crystal  space group  case  functional  quadrupole coupling eQVzz/h of ⁷³Ge [MHz]  net spin on the atom (in its Voronoi cell) [electrons]
rutile GeO2  P42/mnm  Ir on Ge's site, charge 0, spin 1/2, about D2h symmetry, nucleus: Ge with 6 O at 1.88 to 1.91 Å, 3.44 Å from the atom with the most spin, mean of 4 alike  DD-PBE0 on HSE06 geometries  15.4  0.000